First-principles data

Formula  Space group  Case  Theory  Remark  Result
GaN(0001) with F:Ga(top) = 3:4  -  ligand transfer F* + Hacac → acac* + HF, which hands acac to a top Ga atom (originally bonded to 3 N and 3 F), cell area 1.40 nm²  transition-state theory on rev-vdW-DF2//r2SCAN+rVV10  r2SCAN+rVV10 missed its lab check on barriers; a higher saddle may lie on the way; other bonds change too; the barrier may be largely the molecule's release from another site; the polar slab has an unscreened field; the products lie above the transition state  log10 of the rate constant of crossing the barrier in s⁻¹ (from the adsorbed state, 150 °C) 7.8; log10 of the rate constant of crossing the barrier in s⁻¹ (from the adsorbed state, 250 °C) 8.8; log10 of the rate constant of crossing the barrier in s⁻¹ (from the adsorbed state, 350 °C) 9.4
a-Ga-Zn-O (cation ratio Ga:Zn = 1:2)  -  O atom (bonded to 1 Ga and 3 Zn; 3.79 Å from the defect) at an O vacancy holding one H (charge +1; as H on metal; the missing O was bonded to 1 Ga and 2 Zn; nearest metals Ga at 1.7 Å, Zn at 1.9 Å, Zn at 3.3 Å, Zn at 3.3 Å and Ga at 3.3 Å)  DFT (r2SCAN)  not checked against measurements; a learned potential made the glass; without the cell's charged background, about 0.2 eV higher per unit of positive charge; with the core hole its sign may differ  initial-state O 1s binding-energy shift (relative to its element's mean in the defect-free film) 0.03 eV; initial-state O 1s binding-energy shift (relative to the same atom without the defect) 0.18 eV
gold (Au)  Fm-3m  Rh_Au at the 60° 1/2⟨110⟩ dislocation, b = 1/2⟨110⟩, line direction ⟨110⟩, slip plane (111), defect spacing of 8.7 Å along the line  r2SCAN on PBEsol geometries  this method missed its lab check in other metals  binding energy to the dislocation (positive if they attract) 0.03 eV
monoclinic (P21/c) Hf0.5Zr0.5O2 with Be on 3.12% of the cation sites and compensating vacancies on 1.56% of the O sites  -  clamped to the polar phase's (111) plane at 0% biaxial strain, in its own lowest orientation, one quasi-random Zr16Hf15BeO63 cell  r2SCAN+rVV10  not checked against measurements; the monoclinic phase is strongly distorted  energy relative to the polar Pca21 film 37.5 meV per formula unit
a-Ga-Zn-O (cation ratio Ga:Zn = 1:1)  -  O atom (bonded to 1 Ga and 3 Zn; 2.92 Å from the defect) at interstitial H (charge -1; as a hydroxyl; nearest metals Zn at 2.2 Å, Zn at 2.5 Å, Ga at 2.7 Å, Ga at 2.8 Å and Ga at 3.0 Å)  DFT (r2SCAN)  not checked against measurements; a learned potential made the glass; metals trap two of the electrons; without the cell's charged background, about 0.2 eV higher per unit of positive charge; with the core hole its sign may differ  initial-state O 1s binding-energy shift (relative to its element's mean in the defect-free film) 0.18 eV; initial-state O 1s binding-energy shift (relative to the same atom without the defect) -0.16 eV
Ga3AlP4  P-43m  Er substituting for Ga, ordered alloy, elemental reference states for all atomic chemical potentials  rev-vdW-DF2 with HSE06 band edges  the guest's 4f shell is frozen; not checked against measurements  formation energy with Fermi level in mid gap 0.01 eV; most stable charge with Fermi level in mid gap 0.00 e
adsorbate-free Pt (111) facet  -  N atom (bonded to 2 C and Hf; one of 2 alike) of intact adsorbed Hf(NMe2)4, adsorbed at a surface density of 0.94 × 10¹⁴ per cm²  PBEsol ΔSCF on r2SCAN+rVV10 geometries  not checked against measurements  core-level N 1s binding-energy shift (relative to N bonded to 2 C and Hf in gaseous Hf(NMe2)4, after adding the adsorbate-free surface's work function) 0.27 eV
dimerized Si0.5Ge0.5(100)-(2×1) with all dimer atoms singly capped by hydrogen  -  etch step (*Ge)(*Si)Ge(OH)2 + H2O(g) + H2O(g) → (*Si)Ge(OH)3 + *GeH + H2O(g) (H2O breaking the Ge-Ge back bond, with a second H2O as the proton's relay; once the site has reacted with 1 H2O), the Ge atom with initial neighbours O 1.79 Å, O 1.80 Å, Si 2.40 Å, Ge 2.44 Å, cleaving its 2.44 Å bond, 1.22 nm² slab cell  r2SCAN+rVV10  not checked against measurements; one random arrangement of the alloy  co-adsorption energy of both molecules before reaction (negative if bound) -1.10 eV; reaction energy (from the separated reactants to the separated products) 0.23 eV; reaction energy (from the separated reactants to the adsorbed products, before desorption) -0.27 eV; desorption energy of the gaseous product 0.50 eV
Ga vacancy near the pseudomorphic Al0.5Ga0.5N/GaN(0001) interface  -  4.2 Å inside GaN from its N-polar (000-1) interface with Al0.5Ga0.5N (interface 2), bonded to 4 N  DFT (r2SCAN)  one site in one model; the defect moves or rebonds away from this site; a broken-symmetry spin state; the same calculation in HSE06 missed its lab check  effective correlation energy U (charge +2) -0.39 eV; effective correlation energy U (charge +1) 0.11 eV
reaction H2O2* → 2 OH* on Rh(111) precovered with 1.9 (MeCp) per nm²  -  A = 1.57 nm²  RPBE//rev-vdW-DF2  the clean surface's value is doubtful; the clean surface's cell may differ in width; the top lies below the separated reactants or products  energy of the transition state less that on the clean surface, both relative to the gas -0.07 eV
a-In-Zn-O (cation ratio In:Zn = 1:5)  -  O atom (bonded to 4 Zn; 3.16 Å from the defect) at an O vacancy (charge 0; the missing O was bonded to 4 Zn; nearest metals Zn at 1.6 Å, Zn at 1.7 Å, Zn at 1.8 Å, Zn at 2.0 Å and Zn at 3.4 Å)  LAK on r2SCAN geometries  such values missed their lab check; a learned potential made the glass  quadrupole coupling C_Q of ¹⁷O 1.49 MHz
a-In-Ga-O (cation ratio In:Ga = 1:2)  -  H atom (neighbours Ga at 1.65 Å (which has 3 O), Ga at 1.69 Å (3 O); nearest O at 2.50 and 2.61 Å) at an O vacancy holding two H (charge +2; as one H on metal and a hydroxyl; the missing O was bonded to 2 Ga; nearest metals Ga at 1.8 Å, Ga at 2.0 Å, Ga at 2.7 Å, In at 3.3 Å and In at 3.5 Å)  HSE06 on r2SCAN geometries  such values missed their lab check, which had only other elements; a learned potential made the glass  quadrupole coupling C_Q of ²H 0.094 MHz; field-gradient asymmetry η 0.24
[TeO(C2HO4)2(OH)3]⁻(aq)  -  octahedral, singlet, ligand bound by 2 carboxyl O, protonated at carboxyl O ×2; ligand, in any protonation state: oxalate  ωB97M-V/SMD//B3LYP-D4 with no outer waters  -  lowest Wiberg bond order from Te to the ligand's carboxyl O 0.33; highest Wiberg bond order from Te to the ligand's carboxyl O 0.34; Wiberg bond order from Te to oxo 1.00; lowest Wiberg bond order from Te to hydroxide 0.63; highest Wiberg bond order from Te to hydroxide 0.65
the transition state of the gas-phase protolysis MoF6 + HBr → MoBrF5 + HF  -  singlet path  ωB97X-D3(BJ)  -  H-F distance (forming bond) 1.27 Å; H-F Mayer bond order (forming bond) 0.29
Pr-substituted polar orthorhombic HfO2 with Pr on 12.5% of cation sites and 3.12% of the O sites vacant to compensate it  -  zero stress, one Hf28Pr4O62 SQS supercell, coherent switching, oxygen moving across the cation planes, Pbcm pathway  r2SCAN+rVV10  the polar phase is strongly distorted; includes an atom's hop to another site  mean travel of the anions relative to the cations 0.826 Å; effective charge of an anion over its travel -2.00 e
a single Al adatom at an A step (with a square microfacet), with Cu in every second site of its edge, of Al(111)  -  -  transition-state theory on RPBE with r2SCAN+rVV10's prefactor  the same calculation in r2SCAN+rVV10 missed its lab check on barriers; the added element's arrangement is assumed; the prefactor is assumed, and may be tenfold off; only a scale, as the barrier is under 3 kT  rate per path of descending the step by a hop (25 °C) 2.9e+12 s⁻¹; rate per path of descending the step by a hop (100 °C) 3e+12 s⁻¹; rate per path of descending the step by a hop (250 °C) 3.1e+12 s⁻¹; rate per path of descending the step by a hop (400 °C) 3.1e+12 s⁻¹
perovskite-type BaZrO3 in which germanium replaces 1 of the zirconium atoms in 8 formula units  -  unstressed C2/m structure, pseudo-cubic axes ordered a ≤ b ≤ c  DFT (LDA)  the same calculation in r2SCAN+rVV10 missed its lab check; its symmetry isn't settled  soft-mode frequency along a 118 cm-1; soft-mode frequency along b 118 cm-1; soft-mode frequency along c 118 cm-1; soft-mode share of the ionic permittivity along a 0.31; soft-mode share of the ionic permittivity along b 0.21; soft-mode share of the ionic permittivity along c 0.21
amorphous HfO2 with 6.7 OH per nm²  -  band of the Hf-Cl stretch of Cl bonded to Hf (one mode per cell) at the reacting site after the step O-H* + O-HfCl3* → (O)2HfCl2* + HCl (earlier: HfCl4 binds at O-H and loses Cl as HCl), 1.2 nm² cell  r2SCAN+rVV10  such values missed their lab check in r2SCAN+rVV10; one small patch, and a learned potential made the glass; the product may have lower forms; less sure, as it couples to atoms that were held  harmonic wavenumber 314 cm-1; harmonic wavenumber with D in place of H 309 cm-1
initially bare β-Si3N4(10-10), after adsorbing 2.3 HBr per nm²  -  1.32 nm² cell  r2SCAN+rVV10  a rebuilt layer, which a real surface needn't reach  mean Bader charge before the modification (surface Si bonded to 1 Br of the added atoms) 3.12 e; mean Bader charge after the modification (surface Si bonded to 1 Br of the added atoms) 3.13 e; mean length of the intact back bonds to N before the modification (surface Si bonded to 1 Br of the added atoms) 1.644 Å; mean length of the intact back bonds to N after the modification (surface Si bonded to 1 Br of the added atoms) 1.720 Å
SiO2 on strained Si0.75Ge0.25(001) lattice-matched in plane to Si  -  Si atom (bonded to 3 O at 1.63 to 1.66 Å and 1 Si at 2.56 Å; 1.4 Å from the defect's centre; 3.2 Å into the amorphous SiO2 from the interface) at an O vacancy (charge 0; 2.2 Å into the amorphous SiO2 from the interface) in a stack  r2SCAN ΔSCF on HSE06 geometries  atoms' shifts narrowly missed their lab check; one small model of the interface; the alloy is an ordered stand-in; the frozen core made Si's shifts 12% too large in test molecules; includes this model's interface dipole  core-level Si 2p binding-energy shift (relative to the mean line inside the Si0.75Ge0.25 without the defect) 3.76 eV
iridium monosilicide (IrSi)  Pnma  vacancy-assisted Zr migration, substitutional on the Ir site, paired with an Ir vacancy, b < a < c setting, chemical potentials limited by the elemental phases or spontaneous vacancy formation, competing compounds neglected  PBEsol on r2SCAN geometries  the same calculation in r2SCAN missed its lab check; may not be converged with the cell's size; diffusion in real samples may be far faster  activation energy of diffusion with equilibrium vacancies (Ir-rich) 4.05 eV; activation energy of diffusion with equilibrium vacancies (Si-rich) 2.59 eV
initially bare Nb(110), after adsorbing 13.0 N per nm²  -  reaction N(g) → N(surface), 0.92 nm² cell  rev-vdW-DF2//r2SCAN+rVV10  r2SCAN+rVV10 missed its lab check; a rebuilt layer, which a real surface needn't reach  mean reaction energy (from zero up to this coverage) -7.78 eV
a single Cu adatom on two layers of pseudomorphic Ag on Ru(0001)  -  -  r2SCAN+rVV10  this method missed its lab check on metal adatoms; the adatom is metastable, as it's lower once it enters or rearranges the surface; the added element's arrangement is assumed  adsorption energy from the free atom (negative if bound) -2.804 eV
h-boron nitride  P6_3/mmc  complex formed by Al substituting for B and a N-on-B antisite, at the measured lattice, charge -1, spin 1/2, about C1 symmetry, nucleus: B with 3 N at 1.48 to 1.50 Å, with the most spin  hybrid DFT (HSE06)  this charge is never the stable one; a lower, rearranged state exists  quadrupole coupling eQVzz/h of ¹¹B 1.51 MHz; field-gradient asymmetry η 0.21; net spin on the atom (in its Voronoi cell) 0.320 electrons; net s spin on the atom (in its PAW sphere) 0.014 electrons; net p spin on the atom (in its PAW sphere) 0.133 electrons
reaction AlH(CH3)2* → Al(CH3)2* + H* on Al-terminated RuAl(100) precovered with 1.9 tmm per nm²  -  1.07 nm² cell, tmm: trimethylenemethane  rev-vdW-DF2  -  Al-H distance in the transition state (breaking bond) 2.32 Å; magnitude of the transition state's imaginary frequency (rigid slab) 1028 cm-1; net Bader charge on the adsorbate in the transition state -0.51 e; zero-point correction to the forward barrier -0.09 eV
θ-alumina  -  complex formed by Mg substituting for Al and N substituting for O, charge +1, spin 1/2, on the O site with 3 Al at a mean 1.83 Å and the Al site with 6 O at a mean 1.93 Å, about C1 symmetry, nucleus: O with 3 Al at 1.73 to 1.87 Å, 2.71 Å from the atom with the most spin  hybrid DFT (HSE06)  -  isotropic ¹⁷O hyperfine coupling a -6.91 MHz; axial ¹⁷O hyperfine coupling b (A∥ = a + 2b) -4.10 MHz; quadrupole coupling eQVzz/h of ¹⁷O 3.78 MHz; field-gradient asymmetry η 0.18; net spin on the atom (in its Voronoi cell) 0.021 electrons; net s spin on the atom (in its PAW sphere) 0.001 electrons
Al8SbAs7  F-43m  Ge substituting for Al, ordered alloy, 16e, local environment 3As+1Sb, average bond 2.49 Å  hybrid DFT (HSE06)  this method missed its lab check  transition level above valence band (+1/0) 1.57 eV; transition level below conduction band (+1/0) 0.09 eV
O-site N in amorphous In-Zn mixed oxide ([In]:[Zn] = 5:1)  -  -1 charge state, nitride N coordinated by one Zn (2.02 Å) and three In (2.09, 2.12, 2.14 Å)  DFT (r2SCAN)  a learned potential made the glass  highest harmonic wavenumber of the defect's atoms, with the host held 626 cm-1; Bader charge of that N -1.53 e
CdTe (F-43m) with In on 6.25% of the Cd sites (9.0×10²⁰ cm⁻³)  -  periodic array of neutral dopants, at the undoped r2SCAN+rVV10 lattice, no spin-orbit coupling  HSE06 on r2SCAN geometries  not checked against measurements; unreliable, as the coarse k-mesh may polarize the carriers falsely; its carriers are neither clearly free nor bound  magnetic moment per dopant 1 μB; magnetic moment on In 0.27 μB; magnetic moment on In's neighbors 0.40 μB
a-In-Ga-O (cation ratio In:Ga = 1:5)  -  Ga atom (bonded to 4 O at 1.79 to 1.92 Å), pristine, quenched model 3  DFT (r2SCAN)  such values missed their lab check; a learned potential made the glass  quadrupole coupling C_Q of ⁷¹Ga 14.3 MHz; field-gradient asymmetry η 0.58
transfer of H from adsorbed Mo(N(CH3)2)4 to the surface, giving Mo(CH3NCH2)(N(CH3)2)3* and H*, on Mo(110) carrying 5.7 CH3 per nm²  -  A = 1.75 nm²  harmonic transition-state theory on optB88-vdW//rev-vdW-DF2  the same calculation in rev-vdW-DF2 missed its lab check on clean surfaces' barriers; any barrier to entering the layer is left out; may be too fast, as any rise to the separated fragments isn't counted  log10 of the reaction probability per collision from the gas (300 °C, if the layer doesn't block it) -5.4
magnesium oxide (MgO)  -  complex formed by Ga substituting for Mg and Ti substituting for Mg, charge 0, spin 1/2, about C2v symmetry, nucleus: Mg with 6 O at 2.01 to 2.12 Å, 5.0 Å from the atom with the most spin, mean of 2 alike  DD-PBE0 on HSE06 geometries  this charge is never the stable one  quadrupole coupling eQVzz/h of ²⁵Mg -5.18 MHz; net spin on the atom (in its Voronoi cell) -0.001 electrons